DFT results

Compound, System, Functional, Remark, Net s spin on the atom (in its PAW sphere) [electrons], Net p spin on the atom (in its PAW sphere) [electrons], Net d spin on the atom (in its PAW sphere) [electrons]
amorphous InGaZnO4, "Ga atom (neighbours O at 1.84, 1.84 and 1.88 Å; nearest metal Zn at 2.93 Å; 1.91 Å from the defect) with the most spin in its sphere at an O vacancy (charge +1; the missing O was bonded to 1 In, 1 Ga and 2 Zn; nearest metals Ga at 1.9 Å, Zn at 2.3 Å, In at 2.4 Å, Zn at 2.4 Å and In at 3.6 Å)", DFT (r2SCAN), a learned potential made the glass; it may ionize in a larger cell; this form is never the stable one in HSE06, 0.122, 0.110, 0.003